Computed values

LaTaN2O in Pbcm, (010) surface, 5.6 Å film by HISS → EA 1.74 eV
ordered Al0.5Ga0.5N (11-20) in #156, d_slab = 7.9 Å by HSE06@PBE → EA 3.14 eV
GaBN2 (11-20) in #156, d_slab = 4.3 Å by GGA-PBEsol → EA 3.76 eV
Zr2TiO6 in P42/mnm, (101) surface, 8.5 Å film by OFR2 → EA 3.62 eV
Ca3PbH2 (110) in #63, d_slab = 20.8 Å by r²SCAN → EA 2.69 eV
Sr2Bi2O2Se3 (010) in #12, d_slab = 8.1 Å by HSE → EA 2.64 eV
HfS2Br2 in #12, ultrathin sheet, 2L by rev-vdW-DF2 → EA 4.50 eV
Cd2SnO4 in C2/m, (100) surface, 10.0 Å film by HISS+SOC → EA 4.21 eV
ordered ZnS0.8Te0.2 (100) in #82, d_slab = 8.7 Å by GGA-PBEsol → EA 3.92 eV
tungsten(VI) dichloride dioxide, S substituting for Cl in a sheet, 25% S substitution by GGA-PBEsol (remark: doubtful) → EA 7.00 eV
Al5P2Sb3 in Imm2, (100) surface, 4.2 Å film by sX-LDA → EA 3.91 eV
H3CdSI3 in #1, ultrathin sheet, layer number N = 1 by rVV10 (remark: doubtful) → EA 3.28 eV
Tl2Cu2SnSe4 in Fmm2, (110) surface, 12.0 Å film by DFT-LDA → EA 4.75 eV
alpha-HGaO2 (010) in #62, d_slab = 5.9 Å by HSE → EA 3.71 eV
Ca2ZnNAs (010) in #11, d_slab = 3.8 Å by GGA-PBEsol → EA 2.31 eV
Ca2NH in R-3m, (11-20) surface, 7.1 Å film by BEEF-vdW → EA 2.16 eV